Task: estimate the PET-MAD-S 1.6 (machine-learned potential) result for TaSi<sub>3</sub>C<sub>2</sub>Ge<sub>2</sub> (space group P3m1, no. 156).
Answer: enthalpy of formation 0.30 eV/atom

Task: estimate the PET-OMat-S (machine-learned potential) result for TaWCo<sub>4</sub> (space group F-43m, no. 216).
Answer: enthalpy of formation -0.10 eV/atom

Task: estimate the DFT-PBEsol result for SrIn2TiO6 (space group R32).
Answer: enthalpy of formation -2.07 eV/atom

Task: estimate the PET-OMat-S (machine-learned potential) result for NbVW<sub>2</sub> (space group P2/m, no. 10).
Answer: enthalpy of formation -0.03 eV/atom

Q: What does DFT-PBE give for LuCo<sub>4</sub>B<sub>4</sub> (space group P4<sub>2</sub>/nmc, no. 137)?
A: The enthalpy of formation is -0.53 eV/atom.

Task: estimate the PET-OMat-S (machine-learned potential) result for a sheet of MoSeTe.
Answer: enthalpy of formation -0.47 eV/atom

Task: estimate the PBE+D3(BJ) result for AgNa<sub>7</sub>O<sub>4</sub> (space group R-3m, no. 166) (remark: doubtful: it includes the strain energy of another functional's geometry).
Answer: enthalpy of formation -0.91 eV/atom

Q: What does DFT-PBE give for CoCu (space group Cm, no. 8)?
A: The enthalpy of formation is 0.13 eV/atom.